Calculated properties

- ordered Si0.5Sn0.5 (Fm-3m): DFT (PBEsol) ΔE_f 0.27 eV atom⁻¹
- InB4P5 (R3m): DFT-LDA ΔE_f -0.23 eV atom⁻¹
- ordered Sn0.5Ge0.5S (Pmn21): DFT-LDA (remark: doubtful: it includes the strain energy of another functional's geometry) ΔE_f -0.45 eV atom⁻¹
- Al3Ga2InSb6 (Cm): PBEsol+D3(BJ) (remark: doubtful: it includes the strain energy of another functional's geometry) ΔE_f -0.03 eV atom⁻¹
- Ni3La4B6 (R-3m): DFT (PBE) ΔE_f -0.33 eV atom⁻¹
- Hf2GeSiO8 (I-4m2): DFT (PBEsol) ΔE_f -3.01 eV atom⁻¹
- LuMgKH6 (P3m1): PBE+D4 (remark: doubtful: it includes the strain energy of another functional's geometry) ΔE_f -0.19 eV atom⁻¹
- Sr2ScNbO6 (Pmm2): DFT-LDA (remark: doubtful: it includes the strain energy of another functional's geometry) ΔE_f -3.46 eV atom⁻¹